DFT-PBE run on orthorhombic LiInS₂ finished: energy of formation = -1.0 eV/atom
PBE0 run on Sr2YbNbO6 [P21/c] finished: static permittivity = 32; vs lab value: static permittivity 31 (ceramic, microwave frequency)
HSEsol run on Ti₂AlN [P6₃/mmc, no. 194] finished: Debye temperature = 791 K; vs lab value: Debye temperature 761 K (211 MAX phase, calorimetric)
r2SCANh run on BaMn2Sb2 [I4/mmm] (remark: in its own antiferromagnetic order) finished: net moment = 0.0 μB/atom